Simulation summary

According to DFT (r2SCAN), NbAl3 (space group I4/mmm) (D022, uniaxial [100] tension under a fixed hydrostatic tension of 2 GPa, all other stress components relaxed, stress and strain taken as increments from the hydrostatic state) has a strain enthalpy (at 1% tensile strain) of 1.1 meV/atom, a strain enthalpy (at 2.5% tensile strain) of 6.7 meV/atom, a strain enthalpy (at 5% tensile strain) of 25.9 meV/atom, a strain enthalpy (at 7.5% tensile strain) of 56.5 meV/atom, a strain enthalpy (at 10% tensile strain) of 97.1 meV/atom and a strain enthalpy (at 12.5% tensile strain) of 145.7 meV/atom.